First-principles data

At the DFT (r2SCAN) level, H bound to the Si vacancy in TaSi2 (P6222) (H coordinated by 2 Ta and 2 Si) shows a H vibrational energy ħω (lowest of three modes, frozen host lattice) of 61 meV, a H LVM energy (middle of 3 modes, fixed host) of 128 meV and an energy of the highest of the three local vibrational modes of H in a frozen host lattice of 148 meV.